First-principles data

Crystal, Space group, System, Theory, Mean outward shift of the defect site's first shell of neighbours [Å], Largest shift of a host atom [Å]
Ti6Sn2O, #225, "neutral Sn vacancy, 36-atom supercell", r²SCAN, 0.033, 0.112
AgCu2Cl4, #111, "neutral Cu vacancy, 28-atom supercell", r²SCAN, 0.326, 0.377
TiNi7, #225, "neutral Ni vacancy (next to 10 Ni and 2 Ti), 32-atom supercell", r²SCAN, -0.033, 0.160
YPt2Cu2, #139, "neutral Pt-on-Cu antisite, 25-atom supercell", r²SCAN, 0.051, 0.115
CsMg4Bi3, P4/mmm, "neutral Bi vacancy (4-fold site), 32-atom cell", r²SCAN, -0.147, 0.148
MoMnGaN, #164, "neutral Mo-on-Mn antisite, 32-atom supercell", GGA-PBEsol, 0.098, 0.105
ordered Na0.8Li0.2I, #166, "neutral I vacancy (site 2 of 3), 30-atom supercell", HSE, -0.102, 0.104
TiNiSi, P-62m, "neutral Si vacancy (next to 6 Ni and 3 Ti), 27-atom cell", r²SCAN, -0.108, 0.430
In3NPSb, #8, "neutral Sb vacancy (site 1 of 2), 36-atom supercell", r²SCAN, -0.332, 0.995
Co3Pt4Ni, I4/mmm, "neutral Co vacancy (next to 4 Ni and 8 Pt), 32-atom cell", r²SCAN, -0.026, 0.048
Au2In2SnBi, R3m, "neutral In-on-Au antisite (next to 1 Bi, 6 In and 1 Sn), 24-atom cell", r²SCAN, 0.109, 0.129
Sr2ScO3F, P4/nmm, "neutral F vacancy, 28-atom cell", r²SCAN, 0.038, 0.041
HfCoAl5, #123, "neutral Hf-on-Al antisite (12-fold site), 28-atom supercell", r²SCAN, -0.011, 0.087
BaCa2Ti2H14, #139, "neutral Ti vacancy, 38-atom supercell", HSE, -0.146, 1.864
TaRuFeAl, #216, "neutral Al-on-Fe antisite, 32-atom supercell", r²SCAN, 0.060, 0.061
Ca3Mg2Cu2P4, #164, "neutral Ca vacancy (9-fold site), 33-atom supercell", r²SCAN, 0.001, 0.141
YCo2P2, #164, "neutral Co vacancy, 30-atom supercell", r²SCAN, 0.013, 0.103
Cu2MnSbS4, I-42m, "neutral Mn vacancy, 32-atom cell", r²SCAN, -0.027, 0.157
Zr2B, R3m, "neutral Zr vacancy (site 2 of 4), 24-atom cell", r²SCAN, -0.018, 0.084
K4Ta3NbO12, Im-3m, "neutral K vacancy, 40-atom cell", r²SCAN, 0.026, 0.137
InGaAl5P7, #160, "neutral P vacancy (site 4 of 7), 42-atom supercell", r²SCAN, -0.178, 0.356
BaAuGa, #198, "neutral Ga vacancy, 24-atom supercell", GGA-PBEsol, -0.719, 0.721
Pd3Te8, #148, "neutral Pd-on-Te antisite (4-fold site), 33-atom supercell", r²SCAN, -0.100, 0.649
K2As3, #69, "neutral As vacancy (site 1 of 2), 30-atom supercell", r²SCAN, -0.888, 0.914